Computed values

Compound & System & Functional & Remark & Interatomic distance between bonded C and H atoms [angstrom] & C-C bond distance [angstrom] & Interatomic distance between bonded C and Mg atoms [angstrom] & z − z(top heavy atom of the adsorbate-free surface) [angstrom] \\
\hline
silanol-terminated SiO$_2$ (α-cristobalite, (101) face) with 4.9 single ≡Si–OH sites per nm² & C atom (in C5H5Mg; bonded to H, 2 C and Mg; one of 5 alike) of the adsorbed product of the step O-H* + MgCp2 → O-Mg(C5H5)* + CpH, areal coverage of 0.61 per square nanometer & r2SCAN+rVV10 & the product may have lower forms & 1.08 & 1.42 & 2.32 & 3.1 \\